Computed values

r²SCAN predicts that MgZnSnO4 (space group Imma) has an a-axis lattice thermal conductivity at 300 K (r2SCAN, phonon BTE) of 18.70 W/(m K), a lattice thermal conductivity along the b axis at 300 K (BTE, r2SCAN) of 24.04 W/(m K), a c-axis κ_lat at 300 K from first-principles Boltzmann transport (r²SCAN) of 17.37 W/(m K), a phonon mean free path at 50% cumulative lattice thermal conductivity at 300 K (BTE, r2SCAN) of 137.1 nm, an isotropic average of the lattice thermal conductivity tensor at 300 K without isotopic disorder (phonon Boltzmann equation, r2SCAN meta-GGA) of 20.68 W/(m K) and a relative weight of four-phonon processes in the scattering of heat-conducting phonons at 300 K (r2SCAN Boltzmann transport) of 3.8 %.

r²SCAN predicts that Ti3SiN2 (space group P6_3/mmc) has a formation enthalpy of -1.52 eV/atom.

r²SCAN gives AcGaN (space group R-3m) a magnetic moment per atom of 0.00 μB per atom.

HSE06+D3 predicts that In2BiP (space group I-42d) has an atomic volume of 29.9 Å³ per atom.

r²SCAN predicts that the (11-22) surface of YGa2 (space group P6/mmm) has a work function of 4.02 eV.

r²SCAN gives SbP2O7 (space group P2_1/c) (remark: without LO-TO splitting) a top zone-centre optical mode of 1276 cm⁻¹.

r²SCAN gives C15 LaMg2 (space group Fd-3m) a ρ_calc of 3.66 g/cm^3, an E_compound − E_competing phases of -6 meV per atom and a density of states at the Fermi energy of 0.74 per eV per atom. In experiments on it, the density is 3.677 g/cm³.

r²SCAN predicts that Cu2GeTe2S (space group Cmc21) (remark: without scattering by electrons) has an a-axis lattice thermal conductivity at 300 K (r2SCAN, phonon BTE) of 4.12 W/(m K), a lattice thermal conductivity along the b axis at 300 K (BTE, r2SCAN) of 3.94 W/(m K), a c-axis κ_lat at 300 K from first-principles Boltzmann transport (r²SCAN) of 3.55 W/(m K), an isotropic average of the lattice thermal conductivity tensor at 300 K without isotopic disorder (phonon Boltzmann equation, r2SCAN meta-GGA) of 3.92 W/(m K) and a largest eigenvalue of κ_lat (r2SCAN, phonon BTE, T = 300 K) of 4.12 W/(m K).

a model fitted to full electron-phonon transport (PBEsol, on bands fitted to HSE06's, with spin-orbit coupling) gives FeSi-type RuSi (space group P213) an n-type PF_max (averaged over directions, model fitted to full electron-phonon matrix elements) of 36 μW/(cm K²).

r2SCAN, from the optical spectrum predicts that Dy4Tl5 (space group P6_3/mcm) has an ωp,intra of 2.79 eV.

r²SCAN gives La5Ni2Al3 (space group Cmcm) a ratio of the second-largest to the largest principal plasma energy of 0.87, a solar absorptivity of a planar surface of 40 %, a visible light transmittance of a film 10 nm thick of 21 %, a localized surface plasmon resonance quality factor −ε1/ε2 at 633 nm of 0.09, a reflectance at 633 nm of 57 % and a difference in %R between polarizations (λ = 633 nm) of 6 points.

r²SCAN predicts that Gd2MoO6 (space group C2/c) has a lowest optical phonon frequency at Γ of 74 cm⁻¹.

r²SCAN gives Ca2Pt3O8 (space group R-3m) an a-axis lattice thermal conductivity at 300 K (r2SCAN, phonon BTE) of 32.26 W/(m K), a lattice thermal conductivity along the b axis at 300 K (BTE, r2SCAN) of 32.26 W/(m K), a c-axis κ_lat at 300 K from first-principles Boltzmann transport (r²SCAN) of 16.08 W/(m K), a phonon mean free path at 50% cumulative lattice thermal conductivity at 300 K (BTE, r2SCAN) of 117.0 nm, an isotropic average of the lattice thermal conductivity tensor at 300 K without isotopic disorder (phonon Boltzmann equation, r2SCAN meta-GGA) of 27.16 W/(m K) and a relative weight of four-phonon processes in the scattering of heat-conducting phonons at 300 K (r2SCAN Boltzmann transport) of 2.8 %.

r²SCAN predicts that HfZr4O(310) (space group C2/c) has a surface energy γ of 1.98 J/m^2.

Boltzmann equation in r2SCAN gives wurtzite LiBr (space group P63mc) a mean fractional phonon linewidth at T = 300 K from r²SCAN Boltzmann transport calculations of 3.54 %.

r²SCAN predicts that ZnBe3Se4 (space group P-43m) has an incompressibility of 76 GPa.

r²SCAN gives NiAs-type magnesium telluride (space group P6_3/mmc) a r2SCAN electronic dielectric constant of 7.60.

a fit to the RPA's screening (on r2SCAN's bands) gives Nd2O2(CN2) (neodymium dioxymonocyanamide) (space group P-3m1) a reciprocal screening length of 1.32 Å⁻¹.

HSE06 predicts that BaCaSn (space group Pnma) has an atomic volume of 38.3 Å³ per atom.

r²SCAN predicts that cubic lanthanum oxide (space group Ia-3) has a theoretical energy band gap of 3.88 eV. As measured, La2O3 (C-form, Ia-3) has an optical gap of 5.6 eV (film, onset of strong absorption, UV absorption edge).

HSEsol predicts that Ca2UO5 (dicalcium uranate) (space group P2_1/c) has a formation enthalpy of -3.37 eV/atom.

HSE06 predicts that Cd2GeS4 (space group I-42m) has an atomic volume of 25.7 Å³ per atom.

r²SCAN predicts that ScHf3N4 (space group Pm-3m) has a width of the transparency window above the lowest plasmon of 0.16 eV, a hyperbolic window width ΔE of 0.00 eV, a chroma C* of 15, a CIE L* of 97, a colour coordinate a* of -5 and a b* of 14.

r2SCAN+rVV10 gives LaAg2Sb2(102) (space group P4/nmm) a surface energy γ of 0.60 J/m^2.

HSE06, intrinsic part, bands filled at 300 K predicts that HgBiSb (space group R3m) has an intrinsic spin Hall conductivity calculated with HSE06 of 243 ħ/e S/cm and a SHC for spin along the spin-current direction (HSE06) of 147 ħ/e S/cm.

Boltzmann equation in PET-MAD, on a structure that the potential relaxed and DFT didn't gives Ca3N2 (calcium nitride) (space group Ia-3) (temperature: 300, grain: 20) a mean LTC in 20 nm grains at 300 K from Boltzmann transport calculations using a machine-learned force field of 2.52 W/(m K).

r2SCAN+rVV10 predicts that Pd2Bi (space group I4/mmm) has a formation enthalpy of -0.24 eV/atom.

r²SCAN predicts that ScRhGa3(001) (space group Pnma) has a work function of 3.71 eV.

HSE06 predicts that MgBeGe2As4 (space group I-42m) has a lattice thermal conductivity (LTC) along the highest-LTC direction, HSE06-BTE, 300 K of 27.01 W/(m K).

r²SCAN predicts that Cu2MgSiS4 (space group Pmn2_1) has a largest eigenvalue of κ_lat (r2SCAN, phonon BTE, T = 300 K) of 5.34 W/(m K).

r²SCAN gives ZrSi2O6(100) (space group C2/c) a surface energy γ of 1.04 J/m^2.

r²SCAN predicts that Ta3Mo5 (space group P4/mmm) has an atomic volume of 16.4 Å³ per atom.